compound & symmetry & theory & calculated energy band gap [eV] \\
\hline
Bi3SeS3 & P21/m & hybrid DFT (HSE06) & 0.00 \\